First-principles data

formula & space group & system & functional & remark & result \\
\hline
Ga3AlBN5 & R3m & - & DFT (PBEsol) & doubtful: the cell is unstable against strain in DFT & elastic constant C44 92.69 GPa; Poisson's ratio (Hill average) 0.368; Vickers hardness (empirical estimate) 9.069 GPa \\
ordered Ta$_{0.2}$Nb$_{0.8}$N & R-3m & pressurized to 6 GPa & rev-vdW-DF2 & - & volume 10.5 Å³ per atom \\
FH$_{7}$Lu$_{8}$O$_{8}$ & R3m & - & DD-r2SCANH & - & calculated band gap 5.17 eV \\
ordered InP$_{0.25}$As$_{0.25}$Sb$_{0.5}$ & I-42m & - & hybrid DFT (HSE06) & - & calculated band gap 0.36 eV \\
ZrCo2Al & Fm-3m & on the lattice of ZrCo2Ga & PET-OMat-S (machine-learned potential) & - & longitudinal speed of sound in a polycrystal 6.038 km/s; transverse speed of sound in a polycrystal 3.285 km/s; elastic Debye temperature 453.6 K \\
ordered Mg$_{0.25}$Cd$_{0.75}$S$_{0.25}$Te$_{0.75}$ & P3m1 & - & PBE0 & - & calculated band gap 2.27 eV \\
FO$_{4}$SeTl$_{3}$ & I4/mcm & - & SevenNet-l3i5 (machine-learned potential) & - & lowest optical phonon at the zone centre (negative if imaginary) -51.35 cm⁻¹ \\
NaLi2CrO4 & I-42m & at 10 GPa & TASK & - & density of states within about 0.2 eV of the Fermi level 0.498 states/eV per atom; spin polarisation near the Fermi level 100 %; largest spin moment on one atom 1.111 μB \\